{"compound": "rhombohedral Zn7Se5Te2", "space_group": "No. 160", "method": "DFT (PBEsol)", "E_form [eV per atom]": -0.6}
{"compound": "triclinic SrBO3", "space_group": "No. 1", "method": "SCAN+rVV10", "E_form [eV per atom]": -2.7}
{"compound": "rhombohedral SrTiN2", "space_group": "No. 166", "method": "DFT-LDA", "remark": "doubtful: it includes the strain energy of another functional's geometry", "E_form [eV per atom]": -1.5}
{"compound": "monoclinic Pb4Hg2Se3Te3", "space_group": "No. 8", "method": "DFT-LDA", "E_form [eV per atom]": -0.3}
{"compound": "monoclinic ZrTiSnS6", "space_group": "No. 8", "method": "DFT-LDA", "remark": "doubtful: it includes the strain energy of another functional's geometry", "E_form [eV per atom]": -1.2}
{"compound": "CoAgTe4", "space_group": "P2/m", "method": "BEEF-vdW", "E_form [eV per atom]": -0.1}
{"compound": "cubic Cs2NaGaH6", "space_group": "No. 225", "method": "r2SCAN meta-GGA", "E_form [eV per atom]": -0.2}
{"compound": "Rb3LiI8", "space_group": "Cm", "method": "rev-vdW-DF2", "remark": "doubtful: it includes the strain energy of another functional's geometry", "E_form [eV per atom]": -1.2}
{"compound": "orthorhombic Cd2TiSe2S2", "space_group": "No. 42", "method": "HSE06 hybrid DFT", "E_form [eV per atom]": -0.9}
{"compound": "PtNiSi", "space_group": "P42/mmc", "method": "MACE-MPA-0 (machine-learned potential)", "E_form [eV per atom]": -0.5}
{"compound": "tetragonal Ru2W2CN", "space_group": "No. 119", "method": "DFT-LDA", "remark": "doubtful: it includes the strain energy of another functional's geometry", "E_form [eV per atom]": 0.1}
{"compound": "tetragonal HfW2N", "space_group": "No. 129", "method": "r2SCAN meta-GGA", "E_form [eV per atom]": -0.9}
{"compound": "orthorhombic Ag2ZnGeS2Se2", "space_group": "No. 42", "method": "r2SCAN meta-GGA", "E_form [eV per atom]": -0.4}
{"compound": "orthorhombic Ba3CaSe4", "space_group": "No. 65", "method": "r2SCAN meta-GGA", "E_form [eV per atom]": -2.3}
{"compound": "monoclinic TiWS2Se2", "space_group": "No. 8", "method": "r2SCAN+rVV10", "E_form [eV per atom]": -1.0}
{"compound": "trigonal InAl5As4Sb2", "space_group": "No. 156", "method": "LAK", "remark": "doubtful: it includes the strain energy of another functional's geometry", "E_form [eV per atom]": -0.4}